compound  symmetry  case  functional  result
Be2GeP4Sn  I-42m  temperature: 300  Boltzmann equation in PET-MAD, on a structure that the potential relaxed and DFT didn't  average phonon thermal conductivity at room temperature from Boltzmann transport with an ML potential 40.36 W/(m K); lattice contribution to the thermal conductivity at room temperature, maximum over all directions (Boltzmann transport, machine-learnt potential) 46.99 W/(m K); lattice thermal conductivity along the least conductive direction at room temperature (BTE, machine-learned potential) 27.12 W/(m K); ratio of κL along the most conductive direction to that along the least conductive at room temperature (Boltzmann transport, ML interatomic potential) 1.73; Tr(κL)/3 of the isotope-pure crystal at room temperature from the phonon Boltzmann equation with an ML interatomic potential 47.19 W/(m K); mean relative phonon linewidth at room temperature (BTE, machine-learning potential) 0.33 %
PoTe  Fm-3m  -  r2SCAN+rVV10, from the optical spectrum  conduction-electron plasma energy 11.03 eV
MgNiO2  R-3m  -  r2SCAN+U  K0 189 GPa
BeCs4Sn2Te8Zn  Cc  -  HSE06  theoretical smallest direct band-gap energy Eg,dir 1.15 eV